Simulation summary

Within r2SCAN on HSE06 geometries, the complex formed by a substitutional In impurity at the Sn site and the H interstitial (In(Sn)–H(i)) in rutile tin dioxide (charge +1, spin 1/2, about C1 symmetry, nucleus: Sn with 6 O at 2.05 to 2.08 Å, 4.8 Å from the atom with the most spin) (remark: the isotropic part lacks core polarization) is found to have an isotropic ¹¹⁹Sn hyperfine coupling a of 25.5 MHz and an axial ¹¹⁹Sn hyperfine coupling b (A∥ = a + 2b) of -0.43 MHz.